Calculated properties

Al3MgY5 (space group P63/mcm) | r2SCAN | ⟨V_Bader⟩(Y) 19.4 Å³ | ⟨V_Bader⟩(Mg) 17.7 Å³ | ⟨V_Bader⟩(Al) 39.0 Å³
LaZn13 (space group Fm-3c) | r2SCAN | NN Zn–Zn separation 2.52 angstrom | minimum La–Zn interatomic distance 3.50 angstrom
CaAu6Zn6 (space group Immm) | r2SCAN | partial DOS of Ca 3d states at EF per eV and Ca atom 0.34 | partial DOS of Au 5d states at EF per eV and Au atom 0.052 | partial DOS of Zn 3d states at EF per eV and Zn atom 0.007
RuS3U (space group Pnma) | HSE06 | computed minimum direct energy gap 1.61 eV